Calculated properties

Within OFR2, Ir2CuZn (No. 99) is found to have an atomic volume of 13 Å3/atom.
BaLaAu2Sn2 (No. 164) was studied in GGA-PBEsol, where its atomic volume equals 28 Å3/atom.
Within r2SCAN+D3(BJ)-ATM, Ba2AlTaO6 (Fm-3m) is found to have an atomic volume of 13 Å3/atom.
ordered In0.8Al0.2Sb (No. 160) was studied in HISS, where its atomic volume equals 33 Å3/atom.